| Formula | Symmetry | System | Theory | Remark | Result |
|---|---|---|---|---|---|
| Au3Sb2 | No. 55 | - | LDA | - | calculated VBM–CBM gap 0.00 eV |
| InBi2Se4I | No. 12 | neutral Se on the Bi site, 24-atom cell, μ_i = μ_i(pure element) | r²SCAN+SOC | doubtful: it includes the strain energy of another functional's geometry | formation energy E_f 2.05 eV |
| KCdN3O6 | R3 | neutral O interstitial, 33-atom cell, from the pure elements | LDA | doubtful: it includes the strain energy of another functional's geometry | formation energy E_f -1.03 eV |
| In2PAs | P4/mmm | (110) surface, 13.9 Å film | r2SCAN | - | surface energy γ 0.42 J/m² |